Computed values

| compound | system | method | remark | segregation energy from a substitutional site in bulk HfO2 (negative if bound) [eV] |
|---|---|---|---|---|
| N_O at the (101) twin boundary in monoclinic HfO2 | substituting for O 1.8 Å from the boundary plane, charge -1, one solute atom per 0.82 nm² | r2SCAN meta-GGA | not checked against measurements; no finite-size charge correction | -0.20 |